First-principles data

| Formula | Symmetry | Case | Method | Remark | Result |
|---|---|---|---|---|---|
| clean (100) face of germanium with p(2×2)-ordered buckled dimers | - | gain peak (mostly the symmetric C-H stretch of CH3 bonded to N; the lower in wavenumber of 2 such) in the infrared difference spectrum (after less before, reacting groups only, field normal to the surface, 20 cm-1 line width) of the step Hf(NEtMe)4 → Hf(NEtMe)3* + NEtMe*, cell area 1.3 nm² | r2SCAN+rVV10 | not checked against measurements; the product may have lower forms | per-cell gain in infrared absorption intensity, given as that of one equally tall line 69 km/mol |
| neutral loss of NiPr2 on electron ionization of gaseous WF5(NiPr2) (products: WF5⁺ + NiPr2 + 2 e⁻) | - | - | r2SCAN-D4//ωB97X-D3(BJ) | not checked against measurements | thermodynamic threshold energy at 0 K 11.87 eV |
| bare (1-102)-oriented α-Al2O3 substrate | - | ordered monolayer of the thiol C12H26S (R-SH → RS* + H*, R = dodecyl, H* on a surface anion), molecules packed at 2.74 per nm², 2 to a cell | rev-vdW-DF2 | not checked against measurements | reaction energy per molecule relative to the uncoated surface and gas-phase molecules (negative = favorable) -2.23 eV; ΔE_rxn per unit area (vs uncoated surface + gas, negative if exothermic) -6.1 eV/nm² |
| the second intermediate in the aqueous cleavage of the Si-N bond of Si(NHSiH3)(NH2)2-NH2 (a cluster model of silicon nitride) by water | - | 3 further explicit waters, in pure water, associative path; at this point: adduct | B3LYP-D4/C-PCM | - | angle of the new bond relative to the bond to the leaving group 176 degrees |
| single Ir adatom on diamond(111) passivated by one H per top-layer C atom | - | - | HSE06//r2SCAN+rVV10 | the same calculation in r2SCAN+rVV10 missed its lab check on barriers; it has partly or wholly broken a bond of the surface | minimum activation energy for surface diffusion by hopping 1.540 eV |
| β-Si3N4(10-10) with NH2 and NH coverages of 4.5 and 4.5 nm⁻² | - | etch step (*N)2SiF2 + HF(g) → (*N)SiF3 + *NH (HF breaking the Si-N back bond, with a neighbouring group of the surface as the proton's relay; once the site has reacted with 1 HF), 1.32 nm² surface cell | r2SCAN+rVV10 | - | calculated E_gap (thin slab, incl. surface states, before reaction) 4.10 eV; calculated post-reaction thin-slab bandgap (products adsorbed, surface states included) 3.97 eV |
| wurtzite GaN | P63mc | B on Ga's site next to interstitial Ga, charge 0, spin 1/2, about Cs symmetry, nucleus: Ga with 3 N at 1.94 to 1.95 Å and 1 B at 2.00 Å, 2.99 Å from the atom with the most spin | HSE06 | the isotropic part lacks core polarization | gallium-69 hyperfine parameter along the principal axis of weakest coupling 659 MHz; middle principal value of A(⁶⁹Ga) by magnitude 660 MHz; ⁶⁹Ga A-tensor eigenvalue of largest magnitude 797 MHz |
| hydroxylated α-cristobalite SiO2(101) (single silanols, 4.9 OH/nm²) | - | reaction O-H* + SiCl4 + pyridine → O-SiCl3* + pyridine·HCl (first ligand exchange), 1.63 nm² supercell | RPBE//r2SCAN+rVV10 | not checked against measurements | pre-reaction co-adsorption energy of both molecules, negative if bound 0.04 eV; final-state energy with the by-product desorbed, referenced to the isolated reactants -0.38 eV; reaction energy ΔE at the best site sampled, with reactants and products at infinite separation -0.40 eV; ΔE (separated reactants → adsorbed products, before desorption) -0.47 eV; gaseous product desorption energy 0.08 eV |
| one P atom on free-standing pristine monolayer 1H-MoS2 | - | where it lands | HSE06-D3(BJ) on r2SCAN+rVV10 geometries | - | net spin moment 1 μB; calculated E_gap(Γ) for a sheet supercell of 81 atoms 1.11 eV |
| gaseous CH3CHF | - | name: 1-fluoroethyl radical | G0W0@ωB97X-D3(BJ)//ωB97X-D3(BJ) | not checked against measurements | vertical ionization energy from occupied level 13 (counted from the HOMO, degenerate levels as one) 37.9 eV |
| O₂Si-back-bonded Si dangling bond near the SiO2/Si(110) interface | - | 1.4 Å into the amorphous SiO2 from interface 1, total charge 0, reaction: Si-F + H2O → Si-OH + HF | HISS | one path at one site in one model; a route with other bond changes is lower; not checked against measurements | ETS − EIS 1.96 eV |
| migration of the P atom deeper into TaSi2 at its Si-terminated (10-12) surface | - | from the most stable adsorbed state of P to its most stable absorbed state at depth ≤ 2.15 Å, at 1.0 atoms/nm² | RPBE + harmonic transition-state theory on rescaled rev-vdW-DF2 geometries and vibrations | not checked against measurements; rough, as the saddle is mainly a motion of other atoms | lg(k/s⁻¹) at 200 °C -33.8; lg(k/s⁻¹) at 300 °C -25.7; lg(k/s⁻¹) at 400 °C -20.0 |
| initially bare 4H-SiC(11-20) after adsorption of 18.6 F per nm² | - | reaction F(g) → F(surface), 1.07 nm² surface cell | RPBE//r2SCAN+rVV10 | r2SCAN+rVV10 missed its lab check on metals; a rebuilt layer, which a real surface needn't reach | cumulative average reaction energy up to this coverage, starting from zero -4.70 eV |
| added boron atom in amorphous Ta36Si14N50 | - | average over simulation cells, zero-point energy not included | PBEsol on rescaled r2SCAN geometries | not checked against measurements; the glass itself settled at a site, which makes this unsure; the glass itself settled at a saddle, which makes this unsure; a most stable site has a host atom moved to another place, and a lower one may have been missed; for H in metallic glasses such barriers are mostly above the measured ones; a learned potential made the glass | activation energy for diffusion Qd 2.50 eV |
| bare RuAl(110) | - | ordered monolayer of the alkyne C20H38 (R-C≡CH → RCC* + ½ H2, R = octadecyl), 3.99 molecules per nm², 1 per cell | optB88-vdW on rev-vdW-DF2 geometries | not checked against measurements; r2SCAN+rVV10's magnetism here may be an artefact; noisy by about 0.05 eV | substrate work function before coating 4.92 eV |
| gas-phase dissociation ScCl3(NMe3) → ScCl2(NMe3) + Cl | - | - | B2GP-PLYP-D3(BJ)//ωB97X-D3(BJ) | not checked against measurements | ΔE_diss(0 K) 5.51 eV |
| Ba-substituted polar orthorhombic HfO2 with Ba on 6.25% of cation sites and 3.12% of the O sites vacant to compensate it | - | 0% biaxially strained (001) film, disorder represented by a single Hf30Ba2O62 SQS, concerted polarization flip via Pbcm as the oxygens pass between cations from one side of their plane to the other | LDA | not checked against measurements | ferroelectric switching energy barrier 139.4 meV per formula unit; energy of the polarization-reversed state with respect to the starting state, for a fixed dopant arrangement 0.0 meV per formula unit; Psp (half the switching charge along c) 61.0 μC/cm² |
| w-AlN | - | v_N-Si_Al pair, net magnetization 1 μB (q = +3), 0 μB (q = +2), metastable geometry for q = +3 | DD-r2SCAN | one charge is never the lowest (negative U); the pair isn't bound at some charges | (+3/+2) triple donor level above the valence band 1.01 eV; (+3/+2) triple donor level below the conduction band 5.63 eV |
| monoclinic HfO2 | P2_1/c, No. 14 | v_O-C_O pair, at O sites with 4 Hf neighbors (average 2.20 Å) and 3 Hf neighbors (average 2.08 Å), spin moment 1 μB in the -1 charge state and 0 μB in the -2 charge state, with the -2 charge state in a metastable structure | r2SCAN + one-dimensional multiphonon theory with HSE06 coupling | such values missed their lab check badly, and real capture can be far faster | σn (direct multiphonon, 300 K, q = -1) 5.3e-19 cm² |
| amorphous In-Zn-O with In:Zn = 1:3 | - | O atom (bonded to 2 In and 2 Zn; 3.39 Å from the defect) at an O vacancy holding one H (charge +1; as H on metal; the missing O was bonded to 3 In and 1 Zn; nearest metals In at 2.0 Å, In at 2.3 Å, Zn at 2.6 Å, In at 2.7 Å and In at 3.6 Å) | r²SCAN | not checked against measurements; a learned potential made the glass; without the cell's charged background, about 0.2 eV higher per unit of positive charge; with the core hole its sign may differ | initial-state O 1s core-level shift (CLS) from the mean O binding energy in the defect-free film 0.08 eV; ΔEB(O 1s, initial state) with respect to the same site in the defect-free cell 0.03 eV |
| reaction Rh(CH2CHCH2)(CO)2* → Rh(CH2CCH2)(CO)2* + H* on Si-terminated MnP-type RhSi(011) (axes b < a < c) precovered with 12.6 H per nm² | - | surface cell area 1.58 nm² | harmonic transition-state theory on RPBE//rev-vdW-DF2 | the layer rearranges into a higher form than its reference, and a lower one may exist; the barrier may be too low, as DFT didn't follow the whole path; may be too fast, as any rise to the separated fragments isn't counted | decadic logarithm of the reactive sticking coefficient at 300 °C in the absence of blocking by the layer -26.1 |
| Ge–Si bond cleavage in Ge(SiH3)(OH)F-SiH3 (a cluster model of SiGe) by F⁻ in aqueous solution | - | extra explicit waters: 3, etchant: 1 M, mechanism: associative | ωB97M-V/C-PCM//B3LYP-D4 | this method missed its lab check; no saddle was found, so a constrained structure stands in for it | ΔG‡(TS1) vs. separated reactants (Ge–F formation, 25 °C) 33.0 kJ/mol |
| single Cd atom on free-standing ML 1H-WSe2 with an in-plane Se divacancy, both vacancies in the top face at adjacent sites | - | at its adsorption site for approach from above, sheet supercell of 79 atoms | HSE06+rVV10 on r2SCAN+rVV10 geometries | - | HOMO energy relative to the vacuum level on the atom's side -4.96 eV; lowest unoccupied level relative to vacuum on the atom side -3.99 eV |
| quartz-type GeO2 | - | v_Ge, net magnetization 0 μB (q = -2), 1 μB (q = -3), metastable geometry for q = -2 | HISS | one charge is never the lowest (negative U); an unsure charge correction; this method missed its lab check | (-2/-3) triple acceptor level above the valence band 5.58 eV; (-2/-3) triple acceptor level below the conduction band 1.34 eV |